Calculated properties

crystal & system & theory & remark & result \\
\hline
elementary step Al(N(CH3)2)3Cl* → Al(N(CH3)2)2Cl* + N(CH3)2* over the Al-terminated (100) surface of RuAl & - & RPBE//rev-vdW-DF2 & this method puts whole depositions too far uphill & reaction energy with each species adsorbed separately -0.41 eV \\
CH3NCH2 + O → CH3NCH + OH reaction with all species adsorbed on Ru(0001) & - & RPBE//rev-vdW-DF2 & not checked against measurements & reaction energy with each species adsorbed separately 0.20 eV \\
surface reaction Rh(cyclo[CH2CH2CHCHCH2CHCHCH])_ads → Rh_ads + cyclo[CH2CH2CHCHCH2CHCHCH]_ads on Rh(111) & - & optB88-vdW//rev-vdW-DF2 & this method puts whole depositions too far uphill & reaction energy with each species adsorbed separately 0.30 eV \\
otherwise H-covered Ge(110) & reaction SiCl2(g) → SiCl2* (addition to dangling bonds; the Si atom bridges the two sites) at two bonded surface atoms (bare Ge and bare Ge), 1.36 nm² cell & r²SCAN+rVV10 & not checked against measurements & E_rxn (product vs. separated reactants) -1.85 eV \\
the reaction SiHN(CH3)2* → N(CH3)2* + SiH* on Si-terminated Mo5Si3(110) & - & rev-vdW-DF2 & not checked against measurements & reaction energy with each species adsorbed separately -0.31 eV \\
amorphous Si3N4 with 4.3×10¹⁴ cm⁻² NH2 and 4.3×10¹⁴ cm⁻² NH & reaction NH2* + BuSH → SBu* + NH3 (BuSH = butanethiol), simulation cell cross-section 1.16 nm² & rev-vdW-DF2//r²SCAN+rVV10 & not checked against measurements; its edge-sharing tetrahedra may be unusually reactive; one patch of a glass that a learned potential made; the slab has a lower form & adsorbed-product state energy with respect to the isolated reactants -0.73 eV; reaction energy including product desorption, relative to the separated reactants -0.22 eV; reaction energy from the separated reactants to the separated products, with the surface annealed -0.33 eV; E_des of the gaseous product 0.51 eV \\
reaction Ir(CH2CCH2)(CO)3* → Ir(CO)3* + CH2CCH2* on Si-terminated IrSi(011) (axes b < a < c) & - & optB88-vdW//rev-vdW-DF2 & this method puts whole depositions too far uphill & reaction energy with each species adsorbed separately -0.03 eV \\
the reaction CH3OH* → CH2OH* + H* on Ru/Si-terminated CsCl-type RuSi(110) & - & rev-vdW-DF2 & not checked against measurements & reaction energy with each species adsorbed separately 0.52 eV \\
methylated amorphous SiO2 (a model of SiOCH), with 2.8 Si-CH3 and 1.4 OH per nm² & reaction O-H* + Ta(NMe2)5 → O-Ta(NMe2)4* + HNMe2 (Ta(NMe2)5 = pentakis(dimethylamido)tantalum), 1.45 nm² cell & optB88-vdW//r²SCAN+rVV10 & not checked against measurements; one patch of a glass that a learned potential made; the slab may have a lower form & adsorbed-product state energy with respect to the isolated reactants -1.95 eV; reaction energy including product desorption, relative to the separated reactants -1.61 eV; E_des of the gaseous product 0.34 eV \\
H2O(a) → OH(a) + H(a) on the Mo(110) facet & - & RPBE//rev-vdW-DF2 & not checked against measurements & reaction energy with each species adsorbed separately -1.17 eV \\
H/Si(110) surface, H-covered everywhere but the reaction site & reaction SnCl4(g) → SnCl3* + Cl* (dissociative adsorption) at two bonded surface atoms (bare Si and bare Si), periodic surface cell, 1.25 nm² & HSE06-D3(BJ)//r²SCAN+rVV10 with a CCSD(T) cluster correction & not checked against measurements & E_rxn (product vs. separated reactants) -3.26 eV \\
Cu (111), bare & reaction AlMe3 → AlMe2* + Me* (AlMe3 = trimethylaluminium) at a full inhibitor layer of butanethiol (bound by BuSH → C4H9S* + ½ H2; 6.1 per nm²), simulation cell cross-section 1.48 nm² & r²SCAN+rVV10 & not checked against measurements; the inhibitors move aside, over an unknown barrier & adsorbed-product state energy with respect to the isolated reactants 2.59 eV \\
the reaction Hf(Cp)* + H* → Hf* + CpH* on Si-terminated HfSi(210) (axes b < c < a) & - & r²SCAN+rVV10//rev-vdW-DF2 & this method puts whole depositions too far uphill & reaction energy with each species adsorbed separately 2.48 eV \\
bare TiN(100) surface & reaction [C2H6N]* + Ru(tmm)(CO)3 → [C2H6N]Ru(tmm)(CO)2* + CO (Ru(tmm)(CO)3 = tricarbonyl(trimethylenemethane)ruthenium) at a full inhibitor layer of bis(dimethylamino)dimethylsilane (bound by SiMe2(NMe2)2 → SiC4H12N* + C2H6N*; 1.1 per nm²), simulation cell cross-section 1.78 nm² & rev-vdW-DF2//r²SCAN+rVV10 & not checked against measurements; its electronic state is in doubt; other bonds change too & adsorbed-product state energy with respect to the isolated reactants 0.83 eV; reaction energy including product desorption, relative to the separated reactants 1.73 eV \\
amorphous Ta2O5 surface with an OH density of 4.7 nm⁻² & reaction O-H* + MoCl5 → O-MoCl4* + HCl at a full inhibitor layer of butylphosphonic acid (bound by BuPO3H2 + OH* → PC4H10O3* + H2O; 4.7 per nm²), less one molecule per cell,, simulation cell cross-section 1.27 nm² & r²SCAN+rVV10 & not checked against measurements; one patch of a glass that a learned potential made; other bonds change too; the reference layer relaxed to a lower form; the separated products may be too high; the slab has a lower form & reaction energy including product desorption, relative to the separated reactants 0.24 eV \\
dissociation of adsorbed NH into adsorbed H and N on Si-terminated tetragonal MoSi2(112) & - & rev-vdW-DF2 & not checked against measurements; the surface itself rearranges & reaction energy with each species adsorbed separately -0.03 eV \\
W(110) with 0.9 Cl per nm² on its terrace & etch step *WO2Cl + *Cl → WO2Cl2(g) (the W is an adatom, and takes Cl from the terrace), 1.13 nm² cell & r²SCAN+rVV10 & not checked against measurements & net reaction energy after product desorption 5.28 eV; reaction energy with the products still adsorbed 0.72 eV; desorption energy of the volatile product 4.56 eV \\
amorphous Al2O3 surface with an OH density of 7.2 nm⁻² & reaction O-H* + MoO2Cl2 → O-MoO2Cl* + HCl at a full inhibitor layer of ethanethiol (bound by EtSH + OH* → C2H5S* + H2O; 4.5 per nm²), simulation cell cross-section 1.11 nm² & r²SCAN+rVV10 & not checked against measurements; one patch of a glass that a learned potential made; the slab has a lower form & adsorbed-product state energy with respect to the isolated reactants -0.32 eV \\
amorphous HfO2 surface with an OH density of 6.7 nm⁻² & reaction O-H* + Hf(OtBu)4 → O-Hf(OtBu)3* + tBuOH (Hf(OtBu)4 = tetrakis(tert-butoxo)hafnium) at a full inhibitor layer of bis(dimethylamino)dimethylsilane (bound by SiMe2(NMe2)2 + H* → SiC4H12N* + C2H7N; 1.7 per nm²), simulation cell cross-section 1.19 nm² & ωB97M-V//r²SCAN+rVV10 & not checked against measurements; a surface atom is drawn up, over an unknown barrier; one patch of a glass that a learned potential made & adsorbed-product state energy with respect to the isolated reactants -0.05 eV; reaction energy including product desorption, relative to the separated reactants 0.41 eV \\
the reaction Ta((CH3)3CNH)(NH)* → Ta(NH)* + (CH3)3CNH* on N-terminated ε-TaN(10-11) & - & RPBE//rev-vdW-DF2 & this method puts whole depositions too far uphill & reaction energy with each species adsorbed separately 0.17 eV \\
elementary step AlCl2F* → AlClF* + Cl* on the Al-terminated (110) surface of γ-TiAl & - & r²SCAN+rVV10//rev-vdW-DF2 & this method puts whole depositions too far uphill; the slab's lower magnetic state isn't used & reaction energy with each species adsorbed separately 0.32 eV \\
formation of SiN(C(CH3)(NCH3))(CH3)* and I* from SiIN(C(CH3)(NCH3))(CH3)* on the Si-terminated (011) facet of RhSi in the MnP structure (indexed with b < a < c) & - & RPBE//rev-vdW-DF2 & not checked against measurements & reaction energy with each species adsorbed separately -0.22 eV \\
the reaction AlH(CH3)2Cl* + TaCl4* → Ta(CH3)Cl4* + AlH(CH3)Cl* on Al-terminated Al3Ta(110) & - & r²SCAN+rVV10//rev-vdW-DF2 & this method puts whole depositions too far uphill; the program warned about an electronic state & reaction energy with each species adsorbed separately 0.31 eV \\
the reaction Mo(CO)4* → Mo(CO)3* + CO* on Mo/N-terminated β-Mo2N(001) & - & optB88-vdW//rev-vdW-DF2 & this method puts whole depositions too far uphill; a bond is so stretched that an adsorbate may be little more than its pieces; a ligand is bound by another atom than usual & reaction energy with each species adsorbed separately -0.12 eV \\